DFT results

With HSE, we obtain for Ba on Hf's site next to W on Hf's site in monoclinic HfO2 [P21/c] (in its lowest form at each charge) (remark: the supercell may bias an open shell's anisotropy; not checked against measurements) a slope of defect formation energy vs. (001) biaxial tensile strain, charge state -2, Fermi level at VBM of -353 meV/% and a formation energy change per unit tensile strain under [100] uniaxial stress, q = -2, EF at the valence band maximum of -183 meV/%.
With HSE, we obtain for S on O's site next to a vacancy of Si in alpha-quartz SiO2 [P3221] (in its lowest form at each charge) (remark: depends on the cell's size; not checked against measurements) a slope of defect formation energy vs. (001) biaxial tensile strain, charge state -2, Fermi level at VBM of -18 meV/%, a strain derivative of the defect formation energy for uniaxial stress along [100] (tensile strain positive), charge state -2, EF at the VBM, minimum over defect orientations of -53 meV/% and a max. dE_f/dε over orientations (uniaxial stress ∥ [100], tensile ε > 0, q = -2, EF = E_VBM) of 16 meV/%.
Calculations on a Li_i-Fe_Ga pair in β-Ga2O3 [C2/m] (lowest-energy configuration for each charge state) with r²SCAN (remark: the supercell may bias an open shell's anisotropy; not checked against measurements) yield a slope of defect formation energy vs. (001) biaxial tensile strain, charge state +1, Fermi level at VBM of -180 meV/% and a formation energy change per unit tensile strain under [100] uniaxial stress, q = +1, EF at the valence band maximum of -101 meV/%.
Calculations on a C_O-Al_Zr pair in m-ZrO2 (lowest-energy configuration for each charge state) with r²SCAN (remark: the supercell may bias an open shell's anisotropy; not checked against measurements) yield a slope of defect formation energy vs. (001) biaxial tensile strain, charge state +2, Fermi level at VBM of -71 meV/% and a formation energy change per unit tensile strain under [100] uniaxial stress, q = +2, EF at the valence band maximum of -33 meV/%.